Within r2SCAN+rVV10, K3Nd4InTe8 [R-3m] (temperature: 500) is found to have a lattice thermal conductivity in its best direction at 500 K by the Boltzmann equation in r2SCAN of 0.89 W/(m K), a mean lattice thermal conductivity with one isotope of each element at 500 K by the Boltzmann equation in r2SCAN of 0.81 W/(m K), a share of the heat-carrying phonons' scattering that is by four-phonon collisions at 500 K by the Boltzmann equation in r2SCAN of 25.9 %, a free path beyond which half of the heat is carried at 500 K by the Boltzmann equation in r2SCAN of 5.9 nm, a lattice thermal conductivity along a at 500 K by the Boltzmann equation in r2SCAN of 0.89 W/(m K) and a lattice thermal conductivity along b at 500 K by the Boltzmann equation in r2SCAN of 0.89 W/(m K).
Pb4Sn2TaAsO13 [P2_1] (temperature: 500) was studied in r2SCAN, where its lattice thermal conductivity in its best direction at 500 K by the Boltzmann equation in r2SCAN equals 1.12 W/(m K), its mean lattice thermal conductivity with one isotope of each element at 500 K by the Boltzmann equation in r2SCAN equals 1.09 W/(m K), its share of the heat-carrying phonons' scattering that is by four-phonon collisions at 500 K by the Boltzmann equation in r2SCAN equals 21.4 %, its free path beyond which half of the heat is carried at 500 K by the Boltzmann equation in r2SCAN equals 1.0 nm, its lattice thermal conductivity along a at 500 K by the Boltzmann equation in r2SCAN equals 1.08 W/(m K) and its lattice thermal conductivity along b at 500 K by the Boltzmann equation in r2SCAN equals 1.12 W/(m K).
Within r2SCAN, ZnGa2SnP4 [I-42m] (temperature: 500) is found to have a lattice thermal conductivity in its best direction at 500 K by the Boltzmann equation in r2SCAN of 27.26 W/(m K), a mean lattice thermal conductivity with one isotope of each element at 500 K by the Boltzmann equation in r2SCAN of 28.76 W/(m K), a share of the heat-carrying phonons' scattering that is by four-phonon collisions at 500 K by the Boltzmann equation in r2SCAN of 22.4 %, a free path beyond which half of the heat is carried at 500 K by the Boltzmann equation in r2SCAN of 273.9 nm, a lattice thermal conductivity along a at 500 K by the Boltzmann equation in r2SCAN of 27.26 W/(m K) and a lattice thermal conductivity along b at 500 K by the Boltzmann equation in r2SCAN of 27.26 W/(m K).
ZnBe3Se4 [P-43m] (temperature: 500) was studied in r2SCAN+rVV10, where its lattice thermal conductivity in its best direction at 500 K by the Boltzmann equation in r2SCAN equals 15.94 W/(m K), its mean lattice thermal conductivity with one isotope of each element at 500 K by the Boltzmann equation in r2SCAN equals 17.17 W/(m K), its share of the heat-carrying phonons' scattering that is by four-phonon collisions at 500 K by the Boltzmann equation in r2SCAN equals 11.6 %, its free path beyond which half of the heat is carried at 500 K by the Boltzmann equation in r2SCAN equals 75.8 nm, its lattice thermal conductivity along a at 500 K by the Boltzmann equation in r2SCAN equals 15.94 W/(m K) and its lattice thermal conductivity along b at 500 K by the Boltzmann equation in r2SCAN equals 15.94 W/(m K).